DFT results

InGaZnO4 in a low-density amorphous state at 5.53 g/cm³, H atom (neighbours Ga at 1.66 Å (which has 3 O), In at 1.92 Å (5 O); nearest O at 2.65 and 2.83 Å) at an O vacancy holding one H (charge +1; as H on metal; the missing O was bonded to 2 In and 1 Ga; nearest metals Ga at 2.0 Å, In at 2.1 Å, In at 2.7 Å, Ga at 3.0 Å and Zn at 3.3 Å) by r2SCAN (remark: such values missed their lab check, which had only other elements; a learned potential made the glass) -> C_Q(²H) 0.066 MHz, quadrupole asymmetry parameter η 0.37